* bare Ru(0001) slab, HfCl4 adsorbed on a full inhibitor layer of butyltrihydroxysilane (bound by Si(nBu)(OH)3 → SiC4H11O3* + ½ H2; 5.1 per nm²), less one molecule per cell,, 1.57 nm² surface unit cell: transition-state theory on optB88-vdW//r2SCAN+rVV10 (remark: not checked against measurements; it binds more strongly between the inhibitors; the reference layer relaxed to a lower form; with estimated vibrations) 150 °C rate constant for desorption as the intact molecule, as log10(k/s⁻¹) 10.9, 250 °C rate constant for desorption as the intact molecule, as log10(k/s⁻¹) 12.0, 350 °C rate constant for desorption as the intact molecule, as log10(k/s⁻¹) 12.7
* clean (100) surface of TiN, reaction C2F3O2* → C2F3O* + O* at a full inhibitor layer of CF3COOH (bound by CF3COOH → C2O2F3* + ½ H2; 5.6 per nm²), 1.78 nm² surface unit cell: r2SCAN+rVV10 QTAIM charge of the reacting Ti atom at the transition state 1.95 e, QTAIM charge of the reacting C atom at the transition state 0.72 e, QTAIM charge of the reacting O atom at the transition state -0.88 e
* amorphous SiO2 with 4.1 OH per 100 Å² of surface, HfCl4 adsorbed on a full inhibitor layer of (dimethylamino)dimethyl(3,3,3-trifluoropropyl)silane (bound by SiMe2(C2H4CF3)(NMe2) + H* → SiC5H10F3* + C2H7N; 2.1 per nm²), less one molecule per cell,, 1.45 nm² surface unit cell: HSE06-D3(BJ)//r2SCAN+rVV10 (remark: not checked against measurements; one patch of a glass that a learned potential made; the slab has a lower form) molecular adsorption energy (negative if bound) -0.99 eV
* bare W(110) slab, reaction HfCpCl3 → C5H4Cl3Hf* + H* (by C-H scission; HfCpCl3 = trichloro(cyclopentadienyl)hafnium) at a full inhibitor layer of butanethiol (bound by BuSH → C4H9S* + ½ H2; 6.1 per nm²), less one molecule per cell,, A = 1.48 nm², P = 10 Pa: transition-state theory on r2SCAN+rVV10 (remark: not checked against measurements; the inhibitors move aside, over an unknown barrier; the reference layer relaxed to a lower form; with estimated vibrations) Arrhenius activation energy for reaction from the adsorbed state (250 °C) 1.18 eV, log10 of the prefactor of the reaction from the adsorbed state in s⁻¹ at 250 °C 12.2, log10 of the first-order rate constant for reaction of the adsorbed species, in s⁻¹, at 250 °C 0.8, log10 of the backward rate constant (s⁻¹) at 250 °C 0.1, log10 of the probability of reaction per gas-surface collision at 250 °C -12.8
* amorphous HfO2 with 6.7 OH per 100 Å² of surface, H2O adsorbed on a full inhibitor layer of butanoic acid (bound by nPrCOOH + OH* → C4H7O2* + H2O; 5.0 per nm²), 1.19 nm² surface unit cell: r2SCAN+rVV10 (remark: this method missed its lab check on layers' densities and losses; one patch of a glass that a learned potential made) molecular adsorption energy (negative if bound) -0.89 eV
* bare Cu(111) slab, reaction Si(NCO)4 → Si(NCO)3* + NCO* at a full inhibitor layer of aniline (bound by aniline → C6H6N* + ½ H2; 5.4 per nm²), less one molecule per cell,, A = 1.48 nm², P = 10 Pa: transition-state theory on optB88-vdW//r2SCAN+rVV10 (remark: not checked against measurements; a higher saddle may lie on the way; a surface atom is drawn up, over an unknown barrier; an unconfirmed saddle; the product can fall back, so it assumes a further step that takes 1 s; with estimated vibrations) log10 of the net turnover frequency in s⁻¹ at 150 °C, neglecting competing reactions -30.8, log10 of the net turnover frequency in s⁻¹ at 250 °C, neglecting competing reactions -27.7, log10 of the net turnover frequency in s⁻¹ at 350 °C, neglecting competing reactions -25.5
* hydroxylated m-ZrO2(-111), bridging OH coverage 4.5 nm⁻², reaction O-H* + MoCl5 → O-MoCl4* + HCl at a full inhibitor layer of ethanol (bound by EtOH + OH* → C2H5O* + H2O; 4.5 per nm²), less one molecule per cell,, 1.33 nm² surface unit cell: r2SCAN+rVV10 (remark: not checked against measurements) apparent barrier (transition state vs. separated reactants) -1.68 eV, Ea from the adsorbed state 0.19 eV, ETS(inhibited) − ETS(uninhibited), each at its best site 0.41 eV, reaction energy from the separated reactants to the adsorbed products -2.28 eV, overall energy change of reaction from isolated reactants to isolated products -1.85 eV